Simulation summary

gaseous (CH2SiCl2)2, name: 1,1,3,3-tetrachloro-1,3-disilacyclobutane by binary-encounter-Bethe (BEB) theory on Hartree-Fock orbitals with an ωB97M-V threshold → peak total electron-impact ionisation cross-section 21.6 Å²
gaseous W(CO)3(N2), name: tricarbonyl(dinitrogen)tungsten by binary-encounter-Bethe (BEB) theory on Hartree-Fock orbitals with an ωB97M-V threshold (remark: not checked against measurements; its ionization threshold is unsure; Hartree-Fock's electronic state may differ from DFT's) → peak total electron-impact ionisation cross-section 16.5 Å², electron energy at the ionization cross section maximum 84 eV
gaseous SiH3Br, name: bromosilane by binary-encounter-Bethe (BEB) theory on Hartree-Fock orbitals with an ωB97M-V threshold (remark: not checked against measurements) → peak total electron-impact ionisation cross-section 8.43 Å², electron energy at the ionization cross section maximum 61 eV
gaseous FeF2(CO)3, name: tricarbonyldifluoroiron by binary-encounter-Bethe (BEB) theory on Hartree-Fock orbitals with an ωB97M-V threshold (remark: not checked against measurements; Hartree-Fock's electronic state may differ from DFT's) → peak total electron-impact ionisation cross-section 12.1 Å², electron energy at the ionization cross section maximum 113 eV
gaseous HfCp(OH)3, name: (cyclopentadienyl)trihydroxohafnium by binary-encounter-Bethe (BEB) theory on Hartree-Fock orbitals with an ωB97M-V threshold (remark: not checked against measurements; Hartree-Fock's electronic state may differ from DFT's) → peak total electron-impact ionisation cross-section 19.4 Å², electron energy at the ionization cross section maximum 82 eV
gaseous SnF(NH2), name: amidofluorotin by binary-encounter-Bethe (BEB) theory on Hartree-Fock orbitals with an ωB97M-V threshold (remark: not checked against measurements) → peak total electron-impact ionisation cross-section 7.11 Å², electron energy at the ionization cross section maximum 76 eV
gaseous Sn(hmds), name: (bis(trimethylsilyl)amido)tin by binary-encounter-Bethe (BEB) theory on Hartree-Fock orbitals with an ωB97M-V threshold (remark: not checked against measurements) → peak total electron-impact ionisation cross-section 29.8 Å², electron energy at the ionization cross section maximum 68 eV
gaseous SiMeCl3, name: trichloro(methyl)silane by binary-encounter-Bethe (BEB) theory on Hartree-Fock orbitals with an ωB97M-V threshold (remark: not checked against measurements) → peak total electron-impact ionisation cross-section 14.4 Å², electron energy at the ionization cross section maximum 72 eV